Simulation summary

formula & space group & case & method & near-Fermi-level density of states (DOS, window half-width ≈ 0.4 eV) [states/eV per atom] \\
\hline
YCu2Al3 & P6/mmm & Zn at the Al position (Zn_Al), 1 out of 18 & DFT-r2SCAN & 0.243 \\
Ca2Zn3Ga4Sn & P-4m2 & - & DFT-r2SCAN & 0.232 \\
La2ScRh4P3 & P-4m2 & Sb at the P position (Sb_P) (8-fold site), 1 out of 12 & DFT (LDA) & 0.626 \\
Ag5InSn & C2/c & - & DFT-r2SCAN & 0.253 \\